compound & theory & N 1s shift [eV] & Si 2p shift of the right atom [eV] \\
\hline
NH-bridged silicon dimer terminated by H3C (left) and CCH (right) at a strain of +1.5% & r2SCAN ΔSCF with a full core hole & -1.02 & 1.19 \\
H3C–Si–O–Si(NH)–Br dimer under −1% strain & VASP (PBE, initial state) & -0.11 & 1.04 \\